SrAu₅Ga (I4̄m2) / r2SCAN / minimum gold–gallium bond distance d_min 2.66 Å / NN Au–Au separation 2.81 Å / minimum strontium–gold bond distance d_min 3.12 Å